Computed values

| formula | case | theory | remark | result |
|---|---|---|---|---|
| amorphous Al2O3 with 7.2 OH per nm² | surface O atom (bonded to H and 2 Al; donating an H bond to O; 2.6 Å below the adsorbate-free surface's top heavy atom) beside intact adsorbed ZrCl4, coverage 0.90 per nm² | r²SCAN+rVV10 | one small patch, and a learned potential made the glass; the surface is metastable, as it has a lower form; a bond of the surface opens | length of the O–H bond 0.99 Å; length of the O–Al bond 1.79 Å; hydrogen-bond distance from the donated H to the O acceptor 1.76 Å |
| amorphous SiO2 with 4.1 OH per nm² | O atom (in H3OSi; bonded to H and Si; accepting an H bond from O, donating an H bond to O) of the adsorbed product of the step O-SiH2I* + H2O → O-SiH2(OH)* + HI (earlier: SiH2I2 binds at O-H and loses I as HI), coverage 0.69 per nm² | r²SCAN+rVV10 | one small patch, and a learned potential made the glass; the surface is metastable, as it has a lower form; the product may have lower forms | length of the O–H bond 0.98 Å; length of the O–Si bond 1.64 Å; H···acceptor distance of the hydrogen bond accepted from O 1.76 Å; hydrogen-bond distance from the donated H to the O acceptor 1.78 Å; perpendicular height above the outermost heavy atom of the adsorbate-free substrate 0.6 Å |
| bare NiAl(110) surface | O atom (bonded to H, and to 2 Al and Ni of the surface) of intact adsorbed OH, adsorption density 1.08 nm⁻² | r²SCAN+rVV10 | - | length of the O–H bond 0.97 Å; distance from adsorbate O to the bonded surface Al atom 1.94 Å; distance from adsorbate O to the bonded surface Ni atom 2.19 Å; perpendicular height above the outermost heavy atom of the adsorbate-free substrate 1.2 Å |
| hydroxylated (-111) surface of monoclinic HfO2 with 2.3 terminal and 2.3 bridging OH groups per nm² | surface O atom (bonded to H, O and Hf; donating an H bond to F; 0.1 Å below the adsorbate-free surface's top heavy atom) beside reacted F2 (split into 2 × F (on Hf)), adsorption density 0.76 nm⁻² | r²SCAN+rVV10 | other products may be lower | length of the O–H bond 0.99 Å; bond distance R(O–O) 1.47 Å; length of the O–Hf bond 2.28 Å; hydrogen-bond distance from the donated H to the F acceptor 1.71 Å |
| clean monoclinic ZrO2(-111) surface | O atom (bonded to H and C, and to Zr of the surface) of intact adsorbed acetic acid, adsorption density 0.75 nm⁻² | r²SCAN+rVV10 | at best metastable, as a reacted form is lower | length of the O–H bond 0.97 Å; length of the O–C bond 1.49 Å; distance from adsorbate O to the bonded surface Zr atom 2.28 Å; perpendicular height above the outermost heavy atom of the adsorbate-free substrate 1.2 Å |
| bare (100)-oriented silicon surface with asymmetric dimers in a primitive (2×2) pattern | O atom (in OH; bonded to H, and to Si of the surface; one of 2 alike) of reacted H2O2 (split into 2 × OH (on Si)), adsorption density 0.85 nm⁻² | r²SCAN+rVV10 | other products may be lower | length of the O–H bond 0.96 Å; distance from adsorbate O to the bonded surface Si atom 1.65 Å; perpendicular height above the outermost heavy atom of the adsorbate-free substrate 1.3 Å |
| amorphous InGaZnO4 with 6.9 OH per nm² | surface O atom (bonded to H and Ga, and to Ti of the adsorbate; 0.9 Å below the adsorbate-free surface's top heavy atom) beside intact adsorbed Ti(NMe2)4, coverage 0.86 per nm² | r²SCAN+rVV10 | one small patch, and a learned potential made the glass; the surface is metastable, as it has a lower form | length of the O–H bond 0.96 Å; length of the O–Ga bond 1.97 Å; O–Ti bond length to the adsorbate 2.07 Å |
| clean Co(0001) | O atom (bonded to H and C) of intact adsorbed acetic acid, adsorption density 1.19 nm⁻² | r²SCAN+rVV10 | - | length of the O–H bond 1.00 Å; length of the O–C bond 1.30 Å; perpendicular height above the outermost heavy atom of the adsorbate-free substrate 3.1 Å |
| hydroxylated wurtzite ZnO(0001) (5.6 bridging OH/nm²) | O atom (in C2H6GaO; bonded to H and Ga, and to Zn of the surface) of the adsorbed product of the step O-GaEt2* + H2O → O-GaEt(OH)* + C2H6 (earlier: GaEt3 binds at O-H and loses Et as C2H6), adsorption density 0.92 nm⁻² | r²SCAN+rVV10 | the slab has an unscreened polarization field; the product may have lower forms | length of the O–H bond 0.96 Å; length of the O–Ga bond 1.91 Å; distance from adsorbate O to the bonded surface Zn atom 2.01 Å; perpendicular height above the outermost heavy atom of the adsorbate-free substrate 0.6 Å |
| bare AlN(10-10) | O atom (bonded to H and C; donating an H bond to N) of intact adsorbed acetic acid, coverage 1.08 per nm² | r²SCAN+rVV10 | at best metastable, as a reacted form is lower | length of the O–H bond 0.99 Å; length of the O–C bond 1.41 Å; hydrogen-bond distance from the donated H to the N acceptor 1.86 Å; perpendicular height above the outermost heavy atom of the adsorbate-free substrate 2.0 Å |
| Ru(0001) with a quarter monolayer of atomic oxygen adsorbed at hcp hollows in a (2×2) arrangement | O atom (bonded to H and C; donating an H bond to O) of intact adsorbed hexafluoroacetylacetone (enol), adsorption density 0.99 nm⁻² | r²SCAN+rVV10 | - | length of the O–H bond 0.98 Å; length of the O–C bond 1.32 Å; hydrogen-bond distance from the donated H to the O acceptor 1.91 Å; perpendicular height above the outermost heavy atom of the adsorbate-free substrate 2.4 Å |